Relaxed structures from a DFT study of an O vacancy near the interface of amorphous SiO2 on β-Ga2O3(010)

They can include metastable forms and reference structures, such as a clean host or a free molecule. Learned potentials proposed many of the starting structures, and made any amorphous part.

A periodic cell (Ga64O175Si40, charge +2), relaxed in r2SCAN:
279
Lattice="12.2476 0 0 -2.7362 11.2917 0 0 0 24.9266" pbc="T T T"
O 1.233 3.037 0.394
O 8.745 5.117 0.36
Ga 9.838 6.684 0.393
O 9.952 2.726 0.506
Ga 6.746 5.13 0.527
Ga 4.153 0.905 0.643
O 7.646 10.473 0.569
Ga 0.198 4.545 0.695
O 8.419 8.03 0.746
O 6.122 1.344 0.815
O 5.284 4.189 0.8
O 4.605 7.025 0.805
O 3.978 9.586 0.78
O 1.14 6.096 0.893
O 2.262 0.655 0.971
O 0.624 8.812 1.012
Ga 5.561 10.361 0.973
Ga -2.063 11.116 0.968
Ga 2.904 6.387 1.224
O -1.478 6.796 2.011
Ga 1.81 1.998 2.175
Ga 0.421 7.434 2.195
Ga 2.877 9.518 2.189
O -2.21 9.722 2.164
O 0.043 1.121 2.282
Ga 4.481 3.836 2.318
O -0.711 4.117 2.277
O 6.946 5.913 2.301
O 1.823 10.975 2.309
Ga 7.071 1.531 2.407
O 3.743 2.154 2.362
O 7.825 3.217 2.418
Ga 9.744 3.394 2.401
Ga 5.66 7.209 2.411
O 6.332 8.932 2.376
Ga 8.269 9.056 2.44
O 8.336 0.189 2.501
O 3.148 5.112 2.526
O 2.442 7.685 2.53
Ga 7.246 4.597 3.75
O 9.251 4.815 3.745
Ga 9.898 6.558 3.662
Ga -1.09 9.902 3.667
O 2.322 0.318 3.834
Ga 4.271 0.673 3.822
Ga 11.275 0.89 3.754
O 10.025 2.224 3.829
O 1.508 2.934 3.808
O 8.635 7.893 3.846
O 0.034 8.483 3.776
O 3.923 9.649 3.822
O 6.062 1.352 3.931
O 5.418 4.024 3.919
Ga 0.294 4.305 3.853
O 0.857 6.058 3.881
O 4.734 6.915 3.948
Ga 5.749 10.214 3.918
O 7.843 10.45 3.852
Ga 2.868 6.341 4.009
Ga 1.808 1.544 5.134
Ga 9.691 3.366 5.332
O -1.472 6.687 5.325
Ga 0.382 7.409 5.337
Ga 8.325 9.171 5.326
O -2.066 9.738 5.272
O 8.309 0.076 5.435
O -0.014 1.168 5.364
Ga 7.095 1.444 5.438
O 3.642 2.046 5.434
O 7.745 3.191 5.378
Ga 4.371 3.778 5.417
O -0.709 3.98 5.36
O 7.08 5.725 5.376
Ga 5.804 7.062 5.44
O 2.358 7.648 5.427
O 6.331 8.865 5.357
Ga 2.956 9.43 5.352
O 1.72 10.801 5.422
O 3.094 5.1 5.462
Ga 9.549 6.555 6.738
O 9.922 2.144 6.822
O 9.35 4.704 6.794
O 8.477 7.963 6.803
Ga -1.086 9.901 6.816
O 2.21 0.431 6.885
Ga 11.223 0.88 6.878
O 6.064 1.218 6.945
Ga 7.194 4.443 6.859
Ga -0.547 4.913 6.911
O 0.84 6.087 6.874
O 0.137 8.562 6.887
O 3.947 9.571 6.907
Ga 5.794 10.147 6.899
O 7.833 10.436 6.864
Ga 4.25 0.67 6.958
O 5.354 3.915 6.973
Ga 2.916 6.268 6.964
O 4.786 6.84 6.954
O -1.465 6.478 8.194
O 7.732 3.072 8.317
O -0.623 3.762 8.292
O 7.154 5.685 8.342
Ga 8.304 9.121 8.335
O 8.293 0.041 8.421
O -0.003 0.982 8.415
O 3.692 1.987 8.395
Ga 9.719 3.207 8.366
O 3.105 5.046 8.434
Ga 0.384 7.303 8.386
O 2.341 7.589 8.409
O 6.322 8.816 8.395
Ga 2.948 9.358 8.437
O -2.07 9.629 8.352
Ga 7.02 1.357 8.503
Ga 5.835 6.989 8.487
O 1.707 10.73 8.534
Ga 1.863 1.353 8.557
Ga 4.41 3.745 8.607
O 9.362 4.537 9.708
O 8.612 7.793 9.707
O 1.475 2.666 9.849
Ga 0.35 4.103 9.803
Ga 9.79 6.356 9.824
O 10.059 2.041 9.866
Ga 7.384 4.369 9.866
O 0.879 5.849 9.883
Ga 5.788 10.133 9.86
O 7.819 10.339 9.859
O 2.266 0.096 9.998
Ga 11.264 0.722 9.982
O 6.024 1.187 10.049
O 5.534 4.107 10.034
Ga 2.877 6.246 9.95
O 4.774 6.86 9.966
O -0.224 8.089 9.991
Ga -1.161 9.623 9.952
O 3.934 9.593 9.965
Ga 4.285 0.465 10.209
O 7.886 3.105 11.215
Ga 9.76 3.204 11.322
O 3.483 5.013 11.298
Ga 5.308 5.729 11.343
O 7.252 5.718 11.341
O 2.337 7.532 11.27
Ga 8.123 8.688 11.275
Ga 1.764 1.613 11.392
O 3.608 1.81 11.433
O -0.596 3.766 11.399
O 9.877 9.556 11.403
O 8.188 0.09 11.485
O 6.306 9.109 11.475
O 0.049 0.792 11.628
Ga 7.049 1.553 11.583
O 9.887 6.122 11.641
Ga 0.551 7.095 11.627
Ga 3.109 9.131 11.568
O 1.636 10.378 11.736
Ga 3.501 3.483 12.19
Si 8.451 6.2 12.443
Si -2.26 10.728 12.521
O 1.683 3.144 12.577
O -0.047 8.512 12.623
Si 5.587 10.132 12.573
Si 0.316 4.101 12.773
O 0.6 5.654 12.759
O 8.169 7.729 12.809
O -0.696 11.067 12.826
O 9.823 2.288 12.889
Si 0.555 9.941 12.95
O 5.93 1.535 12.974
O 4.165 9.53 12.967
O 5.07 6.267 13.083
O 4.642 3.757 13.701
O 8.538 5.239 13.726
O 9.085 10.389 13.762
O 6.485 10.59 13.802
O -0.375 3.438 14.059
Si 5.759 2.53 14.194
Si 10.536 2.54 14.304
Si 4.568 5.407 14.317
O 1.09 9.963 14.463
O 7.111 3.261 14.575
Si 7.811 10.846 14.687
O 3.02 5.518 14.803
O 10.816 1.105 15.011
Si 8.317 4.251 14.988
O 9.619 3.388 15.313
O 5.075 1.803 15.429
O 5.578 5.493 15.54
O 1.305 7.487 15.57
Si 1.267 9.105 15.841
O 7.701 9.937 15.989
Si 2.332 6.311 16.07
O 7.97 5.012 16.354
O 7.109 7.431 16.488
O 5.19 9.211 16.546
O 2.679 9.544 16.479
Si 6.669 5.906 16.669
O 3.597 7.084 16.738
Si 6.749 8.952 16.845
O 0.147 9.498 16.94
Si 4.646 2.013 16.965
O 3.123 1.496 17.055
O 1.62 5.258 17.102
Si 3.824 8.64 17.162
O 4.731 3.579 17.384
O 5.611 1.185 17.963
O 6.136 5.593 18.165
O 0.828 1.915 18.322
O 10.549 2.216 18.427
O 6.921 9.188 18.413
Si 2.345 1.409 18.469
O 7.998 2.064 18.539
O 8.781 11.027 18.515
Si -0.004 9.694 18.55
Si 5.282 4.341 18.727
Si 1.098 5.472 18.654
O -0.51 5.391 18.798
O 3.722 8.63 18.782
O 1.603 6.974 18.93
Si 11.748 1.281 18.954
O -1.149 8.664 19.011
O -0.459 11.178 18.951
Si 6.538 1.752 19.172
Si 9.274 2.725 19.275
O 1.351 9.464 19.407
Si 7.851 10.022 19.403
O 3.132 2.339 19.524
O 9.411 4.327 19.451
O 6.06 3.241 19.626
Si 2.368 8.221 19.589
O 4.1 4.83 19.705
O 1.621 4.449 19.808
Si 10.605 5.296 19.953
O 9.918 6.71 20.246
O 8.737 8.982 20.229
Si 3.009 3.766 20.294
Si 10.17 8.287 20.258
O 6.468 0.711 20.396
O 6.962 10.859 20.458
O 11.689 1.258 20.597
O 9.258 2.135 20.787
O 2.649 7.819 21.115
Si 10.206 0.906 21.241
O -0.928 4.876 21.379
O -1.39 8.787 21.645
Si 5.762 0.377 21.817
O 4.255 0.953 21.829
O 3.234 3.424 21.866
O 3.21 10.098 22.148
Si 2.837 8.576 22.522
O 10.143 0.704 22.794
Si 3.477 2.042 22.765
Si 11.159 4.275 22.847
O 6.572 1.187 22.959
O -0.102 3.011 23.032
O 9.597 3.818 22.993
O 1.963 1.477 23.053
Si -1.89 8.774 23.162
O 4.051 7.739 23.262
O 1.481 8.435 23.41
O 8.811 9.348 23.357
O 10.31 7.28 23.722
Si 0.833 2.099 23.973
O 6.378 6.283 24.05
O -0.904 9.703 24.07
O 4.124 2.246 24.207
Si 5.284 7.436 24.227
O -0.895 5.069 24.278
O 6.216 8.82 24.31
Si 7.04 1.554 24.408
O 7.521 3.127 24.393
O 1.55 10.786 24.418
Ga 10.237 0.94 24.539
Si 9.024 3.709 24.471
Si 0.718 9.445 24.466
O -0.109 0.868 24.55
Si 7.808 9.089 24.568
O 8.361 0.638 24.792

A periodic cell (Ga64O175Si40, charge +2), relaxed in HSE06:
279
Lattice="12.2476 0 0 -2.7362 11.2917 0 0 0 24.9266" pbc="T T T"
O 8.733 5.134 0.346
O 1.225 3.048 0.405
Ga 9.81 6.713 0.39
O 9.938 2.749 0.508
Ga 6.731 5.134 0.516
Ga 4.143 0.883 0.636
O 7.613 10.486 0.563
Ga 0.183 4.558 0.685
O 6.121 1.35 0.812
O 5.287 4.179 0.806
O 4.596 7.029 0.788
O 8.41 8.057 0.751
O 3.999 9.591 0.798
O 1.135 6.096 0.905
O 2.249 0.671 0.977
O 0.551 8.795 0.966
Ga 5.566 10.39 0.977
Ga -2.087 11.162 1.018
Ga 2.893 6.408 1.221
O -1.501 6.805 2.003
Ga 1.815 2.031 2.171
Ga 0.403 7.451 2.176
Ga 2.897 9.537 2.2
O -2.235 9.751 2.178
O 0.046 1.151 2.313
Ga 4.473 3.847 2.319
O -0.72 4.136 2.273
O 6.922 5.923 2.288
O 1.817 10.976 2.303
Ga 7.063 1.55 2.403
O 3.734 2.165 2.373
O 7.822 3.229 2.425
Ga 9.735 3.415 2.407
Ga 5.647 7.226 2.396
O 6.329 8.945 2.386
O 8.322 0.203 2.507
O 3.159 5.142 2.522
O 2.423 7.713 2.511
Ga 8.254 9.067 2.45
Ga 7.232 4.615 3.741
O 9.235 4.835 3.739
Ga 9.889 6.573 3.658
Ga -1.104 9.909 3.675
O 2.323 0.317 3.842
Ga 4.266 0.68 3.814
Ga 11.265 0.909 3.772
O 10.024 2.248 3.833
O 1.5 2.952 3.806
Ga 0.285 4.32 3.848
O 8.634 7.912 3.85
O 0.008 8.483 3.764
O 3.918 9.664 3.832
O 6.055 1.363 3.925
O 5.408 4.032 3.918
O 0.858 6.068 3.881
O 4.725 6.941 3.936
Ga 5.742 10.23 3.924
O 7.833 10.47 3.859
Ga 2.859 6.36 4.005
Ga 1.807 1.555 5.123
Ga 9.681 3.385 5.335
O -1.479 6.699 5.316
Ga 0.374 7.418 5.327
Ga 8.316 9.186 5.33
O -2.076 9.757 5.278
O 8.289 0.086 5.439
O -0.014 1.186 5.37
Ga 7.08 1.458 5.436
O 3.625 2.066 5.44
O 7.739 3.201 5.383
Ga 4.361 3.793 5.415
O -0.721 4.005 5.355
O 7.055 5.734 5.366
Ga 5.79 7.077 5.431
O 2.345 7.668 5.418
O 6.325 8.878 5.36
Ga 2.948 9.446 5.358
O 1.725 10.825 5.421
O 3.099 5.128 5.461
Ga 9.554 6.573 6.733
O 9.932 2.166 6.823
O 9.34 4.725 6.787
O 8.483 7.981 6.804
Ga -1.095 9.914 6.82
O 2.208 0.438 6.891
Ga 11.222 0.893 6.881
O 6.054 1.236 6.945
Ga 7.183 4.458 6.851
Ga -0.547 4.923 6.91
O 0.832 6.101 6.873
O 4.781 6.859 6.949
O 0.118 8.568 6.877
O 3.936 9.582 6.911
Ga 5.784 10.159 6.9
O 7.824 10.452 6.864
Ga 4.241 0.688 6.959
O 5.345 3.928 6.969
Ga 2.913 6.286 6.964
O -1.473 6.488 8.193
O 7.728 3.079 8.312
O -0.631 3.787 8.296
O 7.14 5.694 8.335
Ga 8.297 9.137 8.334
O 8.271 0.047 8.423
O -0.004 0.994 8.412
O 3.679 2.005 8.393
Ga 9.714 3.219 8.365
O 3.107 5.066 8.432
Ga 0.38 7.319 8.377
O 2.332 7.605 8.402
O 6.316 8.825 8.395
Ga 2.942 9.372 8.442
O -2.076 9.646 8.357
Ga 7.007 1.369 8.504
Ga 5.826 6.999 8.482
O 1.711 10.751 8.539
Ga 1.863 1.355 8.561
Ga 4.403 3.759 8.601
O 9.35 4.547 9.7
O 8.607 7.809 9.705
O 1.458 2.671 9.847
Ga 0.343 4.115 9.807
Ga 9.769 6.362 9.812
O 7.811 10.356 9.846
O 10.071 2.058 9.864
Ga 7.379 4.373 9.854
O 0.882 5.856 9.885
Ga 5.782 10.143 9.857
O 2.264 0.102 10.002
Ga 11.263 0.73 9.975
O 5.533 4.118 10.019
Ga 2.875 6.25 9.953
O 4.77 6.858 9.962
O -0.22 8.104 9.977
Ga -1.168 9.63 9.956
O 3.93 9.596 9.969
O 6.013 1.199 10.052
Ga 4.277 0.476 10.218
O 7.888 3.107 11.197
Ga 9.755 3.211 11.318
O 3.489 5.003 11.292
Ga 5.305 5.725 11.335
O 7.247 5.718 11.332
O 2.337 7.539 11.268
Ga 8.12 8.691 11.276
Ga 1.752 1.633 11.389
O 3.592 1.825 11.442
O -0.603 3.782 11.401
O 9.86 9.573 11.402
O 8.169 0.102 11.48
O 6.314 9.139 11.475
O 0.048 0.8 11.621
Ga 7.04 1.568 11.58
O 9.872 6.131 11.625
Ga 0.553 7.103 11.615
Ga 3.105 9.139 11.571
O 1.63 10.384 11.743
Ga 3.487 3.493 12.218
Si 8.443 6.201 12.429
Si -2.27 10.742 12.521
O 1.667 3.159 12.579
O -0.063 8.522 12.593
Si 5.582 10.151 12.568
Si 0.303 4.117 12.775
O 0.588 5.666 12.752
O 8.159 7.725 12.799
O -0.708 11.069 12.826
O 9.818 2.323 12.896
Si 0.537 9.943 12.941
O 5.94 1.573 12.982
O 4.17 9.534 12.96
O 5.072 6.253 13.077
O 4.636 3.766 13.724
O 8.532 5.236 13.706
O 9.071 10.416 13.76
O 6.476 10.625 13.789
O -0.384 3.461 14.064
Si 5.759 2.547 14.212
Si 10.527 2.567 14.31
Si 4.572 5.42 14.324
O 1.058 9.946 14.454
O 7.096 3.291 14.613
Si 7.796 10.873 14.681
O 3.022 5.526 14.793
O 10.804 1.129 15.008
Si 8.312 4.28 14.989
O 9.61 3.413 15.318
O 5.079 1.797 15.432
O 5.575 5.541 15.549
O 1.28 7.469 15.553
Si 1.227 9.083 15.826
O 7.665 9.959 15.975
Si 2.315 6.306 16.054
O 7.98 5.075 16.336
O 5.139 9.205 16.477
O 2.63 9.539 16.466
O 7.094 7.472 16.559
Si 6.668 5.939 16.681
O 3.564 7.089 16.726
Si 6.692 8.998 16.833
O 0.101 9.457 16.92
Si 4.651 2 16.968
O 3.129 1.482 17.053
O 1.617 5.242 17.079
Si 3.788 8.645 17.133
O 4.742 3.563 17.386
O 5.614 1.17 17.961
O 6.141 5.579 18.166
O 0.833 1.87 18.321
O 10.552 2.125 18.408
O 6.782 9.327 18.387
Si 2.352 1.375 18.465
O 8.006 2.012 18.527
Si -0.045 9.65 18.529
Si 1.117 5.436 18.638
O 8.813 10.963 18.564
Si 5.3 4.32 18.724
O -0.488 5.348 18.784
O 3.697 8.641 18.752
O 1.633 6.924 18.936
O -0.455 11.144 18.931
Si 11.764 1.227 18.962
O -1.206 8.637 18.98
Si 6.546 1.731 19.165
Si 9.291 2.662 19.255
O 9.449 4.259 19.418
O 1.304 9.402 19.381
Si 7.816 9.985 19.402
O 3.142 2.298 19.522
O 6.096 3.227 19.608
Si 2.362 8.2 19.568
O 4.121 4.787 19.714
O 1.643 4.405 19.778
Si 10.628 5.235 19.933
O 8.628 8.806 20.104
O 9.931 6.637 20.224
Si 10.104 8.219 20.205
Si 3.022 3.727 20.286
O 6.457 0.706 20.399
O 7.016 10.807 20.529
O 11.705 1.248 20.6
O 9.265 2.085 20.767
O 2.666 7.833 21.096
Si 10.233 0.888 21.252
O -0.913 4.826 21.362
O -1.506 8.775 21.587
Si 5.761 0.376 21.823
O 4.25 0.936 21.84
O 3.231 3.397 21.86
O 3.219 10.102 22.153
Si 2.849 8.577 22.506
O 10.166 0.732 22.805
Si 3.47 2.026 22.77
Si 11.162 4.261 22.842
O 6.566 1.195 22.959
O -0.104 3.001 23.05
O 9.598 3.818 22.991
O 1.955 1.476 23.069
Si -1.92 8.77 23.126
O 4.06 7.739 23.242
O 1.5 8.422 23.396
O 8.797 9.366 23.363
O 10.275 7.288 23.712
Si 0.832 2.099 23.992
O 6.363 6.277 24.04
O -0.885 9.69 23.967
O 4.117 2.229 24.209
Si 5.282 7.437 24.214
O -0.888 5.076 24.253
O 6.215 8.812 24.3
Si 7.032 1.57 24.405
O 7.517 3.14 24.386
Si 0.702 9.427 24.428
O 1.541 10.763 24.421
Ga 10.227 0.964 24.544
Si 9.018 3.727 24.466
O -0.119 0.883 24.583
Si 7.794 9.105 24.568
O 8.355 0.662 24.79

A periodic cell (Ga64O175Si40, charge +1, net moment 1 μB), relaxed in HSE06:
279
Lattice="12.2476 0 0 -2.7362 11.2917 0 0 0 24.9266" pbc="T T T"
O 1.208 3.089 0.179
O 8.743 5.145 0.354
O 9.931 2.747 0.458
Ga 6.715 5.104 0.521
Ga 9.771 6.746 0.461
O 7.599 10.505 0.532
Ga 0.207 4.545 0.586
Ga 4.117 0.905 0.659
O 6.104 1.366 0.832
O 5.245 4.181 0.792
O 4.595 7.039 0.785
O 8.392 8.081 0.773
O 4 9.617 0.809
O 1.125 6.096 0.895
O 2.228 0.667 1.018
O 0.52 8.787 0.973
Ga 5.572 10.407 0.99
Ga -2.143 11.216 0.999
Ga 2.884 6.407 1.213
O -1.514 6.821 2.041
O -0.723 4.138 2.186
Ga 0.405 7.449 2.197
Ga 2.904 9.544 2.22
O -2.244 9.796 2.179
O 0.021 1.176 2.325
Ga 4.451 3.841 2.316
O 6.914 5.906 2.278
Ga 7.072 1.553 2.417
Ga 1.877 1.815 2.42
O 3.772 2.134 2.397
O 7.828 3.234 2.402
Ga 9.743 3.417 2.392
Ga 5.655 7.226 2.392
O 6.328 8.952 2.381
O 1.793 10.958 2.352
O 8.336 0.211 2.518
O 3.153 5.143 2.516
O 2.432 7.718 2.499
Ga 8.255 9.095 2.476
Ga 0.275 4.316 3.745
O 9.241 4.834 3.74
Ga 9.872 6.58 3.688
Ga -1.091 9.926 3.679
Ga 11.24 0.909 3.791
O 10.031 2.275 3.834
Ga 7.232 4.593 3.753
O 0.864 6.065 3.841
O 8.609 7.909 3.848
O 0.033 8.507 3.774
O 3.934 9.663 3.847
O 2.286 0.389 3.872
Ga 4.299 0.681 3.869
O 6.09 1.34 3.946
O 1.517 2.965 3.856
O 5.406 4.007 3.902
O 4.721 6.947 3.925
Ga 5.762 10.225 3.94
O 7.827 10.462 3.877
Ga 2.864 6.354 4
Ga 1.793 1.623 5.273
O -0.695 4.057 5.29
O 7.011 5.715 5.344
O -1.467 6.743 5.285
Ga 0.36 7.356 5.335
O -2.058 9.753 5.28
O -0.036 1.155 5.377
O 3.677 2.042 5.448
O 7.754 3.202 5.356
Ga 9.715 3.451 5.351
Ga 4.391 3.785 5.425
Ga 5.775 7.065 5.43
O 2.341 7.65 5.41
O 6.342 8.854 5.378
Ga 8.348 9.117 5.369
Ga 2.946 9.423 5.362
O 1.716 10.797 5.433
O 8.318 0.073 5.458
Ga 7.125 1.462 5.453
O 3.123 5.12 5.456
O 9.964 2.197 6.81
Ga 0.391 4.216 6.767
O 9.229 4.726 6.812
Ga 9.776 6.501 6.813
O 8.593 7.907 6.823
Ga -1.076 9.861 6.831
O 2.228 0.406 6.899
Ga 11.191 0.861 6.881
O 6.08 1.218 6.949
Ga 7.221 4.491 6.854
O 0.89 6.006 6.878
O 0.112 8.485 6.896
O 3.932 9.568 6.917
Ga 5.79 10.127 6.91
O 7.835 10.407 6.877
Ga 4.266 0.669 6.971
O 5.371 3.92 6.977
Ga 2.909 6.29 6.97
O 4.774 6.858 6.954
O 7.74 3.081 8.326
Ga 9.751 3.333 8.304
O -0.621 3.904 8.267
Ga 8.323 9.078 8.331
O 8.291 0.037 8.421
O -0.017 0.995 8.398
O 3.703 1.983 8.425
O 3.12 5.053 8.44
O 7.102 5.68 8.375
O -1.499 6.619 8.376
Ga 0.345 7.211 8.413
O 2.333 7.581 8.416
O 6.321 8.813 8.39
Ga 2.927 9.347 8.447
O -2.064 9.648 8.376
Ga 1.842 1.393 8.524
Ga 7.041 1.375 8.504
Ga 5.817 6.995 8.491
O 1.708 10.735 8.528
Ga 4.422 3.754 8.602
O 9.339 4.558 9.729
O 8.534 7.806 9.749
O 10.099 2.104 9.821
O 1.442 2.696 9.831
Ga 0.31 4.136 9.815
Ga 7.364 4.357 9.858
O 0.897 5.864 9.91
Ga 9.712 6.378 9.879
Ga 5.786 10.134 9.853
O 7.808 10.353 9.862
O 2.257 0.133 9.985
Ga 11.245 0.738 9.956
O 6.014 1.194 10.036
Ga 2.88 6.261 9.956
O 4.769 6.862 9.975
O -0.084 8.18 10.011
Ga -1.125 9.635 9.952
O 3.929 9.598 9.964
O 5.518 4.1 10.051
Ga 4.255 0.518 10.163
O 7.873 3.102 11.21
Ga 9.742 3.208 11.291
O 3.485 5.024 11.313
Ga 5.301 5.731 11.347
O 2.373 7.537 11.307
Ga 8.105 8.73 11.293
Ga 1.741 1.643 11.357
O 3.583 1.833 11.432
O -0.619 3.805 11.407
O 7.231 5.71 11.366
O 9.883 9.566 11.398
O 8.162 0.121 11.48
O 6.29 9.151 11.487
O 0.046 0.801 11.605
Ga 7.012 1.568 11.575
Ga 0.581 7.138 11.632
Ga 3.092 9.165 11.567
O 9.841 6.143 11.684
O 1.619 10.399 11.745
Ga 3.474 3.496 12.198
Si 8.405 6.225 12.466
Si -2.264 10.747 12.503
O 1.654 3.166 12.565
Si 5.562 10.173 12.568
O -0.039 8.524 12.659
Si 0.297 4.132 12.772
O 0.585 5.68 12.759
O 8.123 7.755 12.817
O -0.71 11.076 12.835
O 9.824 2.328 12.88
O 5.912 1.563 12.981
O 4.148 9.569 12.967
Si 0.545 9.963 12.954
O 5.073 6.255 13.098
O 4.611 3.757 13.723
O 9.055 10.425 13.732
O 8.486 5.283 13.764
O 6.456 10.639 13.797
O -0.386 3.47 14.065
Si 5.742 2.545 14.204
Si 10.525 2.571 14.295
Si 4.551 5.405 14.321
O 1.069 9.995 14.474
O 7.092 3.274 14.588
Si 7.79 10.877 14.665
O 3.004 5.54 14.796
O 10.798 1.132 15.003
Si 8.292 4.269 14.997
O 9.602 3.413 15.305
O 5.078 1.81 15.447
O 5.541 5.473 15.56
O 1.289 7.506 15.563
Si 1.241 9.121 15.834
O 7.674 9.945 15.954
Si 2.319 6.335 16.054
O 7.942 5.014 16.372
O 7.058 7.432 16.443
O 5.162 9.239 16.536
O 2.646 9.564 16.482
Si 6.638 5.908 16.667
O 3.577 7.113 16.722
Si 6.722 8.957 16.802
O 0.115 9.483 16.936
Si 4.639 2.011 16.976
O 3.117 1.492 17.055
O 1.619 5.279 17.087
Si 3.799 8.664 17.151
O 4.722 3.571 17.405
O 5.592 1.181 17.982
O 6.11 5.605 18.167
O 0.815 1.877 18.306
O 10.54 2.133 18.387
O 6.913 9.153 18.371
Si 2.335 1.392 18.463
O 7.993 2.001 18.53
Si -0.038 9.675 18.544
O 8.789 10.963 18.48
Si 1.099 5.468 18.638
Si 5.284 4.338 18.734
O -0.509 5.381 18.75
O 3.697 8.646 18.769
Si 11.744 1.214 18.924
O -0.466 11.165 18.943
O 1.611 6.955 18.953
O -1.192 8.66 19.003
Si 6.533 1.743 19.177
Si 9.28 2.67 19.232
O 9.412 4.273 19.345
O 1.314 9.438 19.395
Si 7.832 9.984 19.367
O 3.114 2.323 19.519
O 6.097 3.248 19.61
Si 2.356 8.223 19.585
O 4.107 4.801 19.727
O 1.621 4.434 19.779
Si 10.575 5.263 19.869
O 9.851 6.663 20.126
Si 10.117 8.233 20.227
O 8.693 8.947 20.218
Si 2.997 3.747 20.291
O 6.453 0.728 20.418
O 6.929 10.841 20.388
O 11.682 1.177 20.56
O 9.287 2.122 20.756
O 2.66 7.859 21.111
Si 10.195 0.86 21.203
O -0.988 4.845 21.295
O -1.446 8.658 21.627
Si 5.752 0.395 21.842
O 4.237 0.939 21.836
O 3.209 3.404 21.86
O 3.228 10.123 22.174
Si 2.859 8.595 22.525
O 10.094 0.614 22.746
Si 3.432 2.019 22.763
Si 11.11 4.227 22.76
O -0.238 2.893 22.876
O 6.541 1.234 22.974
O 1.913 1.456 22.989
O 9.531 3.841 22.956
O 4.074 7.743 23.235
Si -1.89 8.741 23.159
O 1.52 8.439 23.422
O 8.819 9.333 23.367
O 10.318 7.287 23.802
Si 0.768 2.114 23.871
O -0.865 9.711 23.948
O 6.361 6.258 24.043
O -0.852 5.032 24.137
O 4.072 2.216 24.203
Si 5.29 7.428 24.215
O 6.224 8.8 24.282
Si 7.011 1.596 24.425
O 7.494 3.172 24.407
O -0.152 0.888 24.526
Ga 10.198 0.972 24.474
Si 9.009 3.749 24.452
Si 0.703 9.436 24.452
O 1.544 10.772 24.462
Si 7.794 9.112 24.564
O 8.334 0.684 24.789
